Simulation summary

| Crystal | Space group | System | Functional | Remark | Result |
|---|---|---|---|---|---|
| Rh₂TiSn(111) | P4/mmm | slab: large | RPBE | - | adsorption energy of CO calculated with the RPBE functional -0.89 eV |
| InZr2AsS2 | P-3m1 | (0001) surface, slab: large | RPBE | - | adsorption energy of CO calculated with the RPBE functional 0.02 eV |
| LuRh₂Cd₂(001) | I4/mmm | - | RPBE | - | adsorption energy of CO calculated with the RPBE functional -0.01 eV |
| Ni2InO4 | Fd-3m | (311) surface | RPBE | - | adsorption energy of CO calculated with the RPBE functional -0.81 eV |
| Ti₂TaAl₂C₂(0001) | R3̄m | slab: large | RPBE | - | adsorption energy of CO calculated with the RPBE functional -0.65 eV |
| OsIrZnAl₂(001) | I4mm | - | RPBE | - | adsorption energy of CO calculated with the RPBE functional -0.60 eV |
| Y₄BiSb₃ | P6₃/mmc | - | RPBE | −0.61 eV on another face | adsorption energy of CO calculated with the RPBE functional -1.86 eV |
| L11 PtCu | - | - | RPBE | - | adsorption energy of CO calculated with the RPBE functional -0.95 eV; adsorption energy of COOH calculated with the RPBE functional -0.30 eV; RPBE adsorption energy difference (CO minus COOH) -0.65 eV |
| KIr2Ge2 | I4/mmm | (001) surface | RPBE | relaxed again to a c axis 11% longer than its try's | adsorption energy of CO calculated with the RPBE functional -0.22 eV |
| ScHf₂GeSi₂(010) | Cmcm | slab: large | RPBE | - | adsorption energy of CO calculated with the RPBE functional -0.54 eV |
| Hf₄P₂N₃(0001) | R3̄m | slab: large | RPBE | - | adsorption energy of CO calculated with the RPBE functional 0.03 eV |
| TiPd₁₂ | Im3̄ | - | RPBE | - | adsorption energy of CO calculated with the RPBE functional -1.59 eV |
| Ir₃In₆Te | Fmm2 | - | RPBE | −1.95 eV and −2.18 eV on other faces | adsorption energy of CO calculated with the RPBE functional -1.71 eV |
| Sm₂Mg₂NiCuBi₄(011̄8) | R3m | - | RPBE | relaxed again to a volume 12% larger than its try's | adsorption energy of CO calculated with the RPBE functional -1.51 eV |
| Ta₃Ga₂C₂(0001) | P3̄m1 | slab: large | RPBE | - | adsorption energy of CO calculated with the RPBE functional -0.57 eV |
| WCrSi(001) | I4/mmm | slab: large | RPBE | - | adsorption energy of CO calculated with the RPBE functional -0.55 eV |
| Zr₂OsPd₂Cd₂(001) | I4/mmm | slab: large | RPBE | - | adsorption energy of CO calculated with the RPBE functional -0.01 eV |
| YNb₄S₈(0001) | P6₃/mmc | - | RPBE | - | adsorption energy of CO calculated with the RPBE functional -0.58 eV |
| Ag₅Cu₂I₈(100) | P4̄2m | slab: large | RPBE | relaxed again to a volume 12% larger than its try's | adsorption energy of CO calculated with the RPBE functional -0.58 eV |
| Ni₂GeSi₃(0001) | R3̄m | - | RPBE | - | adsorption energy of CO calculated with the RPBE functional -0.07 eV |
| GaSnBi | I4mm | (001) surface | RPBE | relaxed again to a c axis 7% longer than its try's | adsorption energy of CO calculated with the RPBE functional -0.03 eV; adsorption energy of COOH calculated with the RPBE functional 0.09 eV; RPBE adsorption energy difference (CO minus COOH) -0.13 eV |
| LaBiS | P4/nmm | - | RPBE | - | adsorption energy of CO calculated with the RPBE functional -0.30 eV |
| Pt₂GaSi | P2₁/m | slab: large | RPBE | - | adsorption energy of CO calculated with the RPBE functional -0.46 eV |
| PtGa | P63/mmc | (11-20) surface | RPBE | - | adsorption energy of CO calculated with the RPBE functional -0.72 eV |
| PdPt₂Ag₁₂Au₂₁(0001) | P3̄m1 | - | RPBE | - | adsorption energy of CO calculated with the RPBE functional 0.02 eV; adsorption energy of COOH calculated with the RPBE functional 0.21 eV; RPBE adsorption energy difference (CO minus COOH) -0.19 eV |
| Ca₂Hg₅In(001) | Pmmn | - | RPBE | relaxed again to a volume 14% larger than its try's | adsorption energy of CO calculated with the RPBE functional -0.33 eV |
| Ir₄GaAl₃(001) | P4/mmm | - | RPBE | - | adsorption energy of CO calculated with the RPBE functional -0.67 eV |
| Zr₆AlC₄(001) | Cmcm | - | RPBE | - | adsorption energy of CO calculated with the RPBE functional -1.91 eV |
| Hf₈Zr₈C₁₂F₉(0001) | P3̄m1 | slab: large | RPBE | - | adsorption energy of CO calculated with the RPBE functional -0.02 eV |
| Ta3Au2C2 | R-3m | (0001) surface, slab: large | RPBE | - | adsorption energy of CO calculated with the RPBE functional -0.43 eV |
| WCrGe | I4/mmm | (001) surface, slab: large | RPBE | - | adsorption energy of CO calculated with the RPBE functional -0.01 eV |
| Ga₂SnBi₂(116) | I4/mmm | - | RPBE | relaxed again to a volume 9% larger than its try's | adsorption energy of CO calculated with the RPBE functional -0.02 eV; adsorption energy of COOH calculated with the RPBE functional -0.05 eV; RPBE adsorption energy difference (CO minus COOH) 0.03 eV |